Calculations on the (1 1 0) surface plane of orthorhombic Hf4O [Fdd2] (t_film = 14.9 Å) with r2SCAN+rVV10 yield an electronic density of states near the Fermi level (within about 0.2 eV) of 0.676 states/eV per atom.
Calculations on the (1 0 0) surface plane of orthorhombic AuAg4In [Cmmm] (t_film = 4.1 Å) with DFT (r2SCAN) (remark: doubtful) yield an electronic density of states near the Fermi level (within about 0.2 eV) of 0.416 states/eV per atom.
Calculations on the (0001) surface of Ru6Pt [R-3m] (15.4 Å film) with SCAN+rVV10 yield an electronic density of states near the Fermi level (within about 0.2 eV) of 1.060 states/eV per atom.
With DFT (r2SCAN), we obtain for the (0 0 1) surface plane of tetragonal NbRh8 [I4/mmm] (t_film = 3.8 Å) an electronic density of states near the Fermi level (within about 0.2 eV) of 1.891 states/eV per atom.